Calculated properties

When Cs3F4Rb in #139 is calculated with HSE06, the computed band gap is 7.21 eV.
We ran r²SCAN on Ni2Si2Yb in #139 and found that its computed band gap is 0.00 eV.
When YMg3P3 in P63/mmc is calculated with HSE06, the computed band gap is 1.45 eV.
When Be2K2O9Si3 in #14 is calculated with HSE06, the computed band gap is 6.67 eV.
When Tl3PrDy2Te6 in C2/m is calculated with HSE06 (remark: 4f levels left out), the computed band gap is 0.94 eV.
When La4BiSb2P in P2/m is calculated with HSE06, the computed band gap is 0.00 eV.
We ran HSE06 on In8S3Te12 in #15 and found that its computed band gap is 1.64 eV.
We ran HSE06 on AgFeO6Se2 in #33 and found that its computed band gap is 3.08 eV.
We ran HSE06 on Cs4AmO4 in C2/m and found that its computed band gap is 1.85 eV.
When C20H28N4NiO14 in #2 is calculated with r2SCAN+rVV10, the computed band gap is 2.75 eV.
We ran HSE06 on Cs2SCl4 in I4/mmm and found that its computed band gap is 3.55 eV.
When MgMnO6U in #102 is calculated with r2SCAN+U, the computed band gap is 1.67 eV.
When As2K2NaTl in #72 is calculated with HSE06, the computed band gap is 0.96 eV.
When Ag3IrBr2Cl6 in C2/m is calculated with HSE06, the computed band gap is 0.00 eV.
We ran r²SCAN on Zr3Ni2Cu4 in P-62m and found that its computed band gap is 0.00 eV.
We ran HSE06 on EuI8K6 in #225 and found that its computed band gap is 3.62 eV.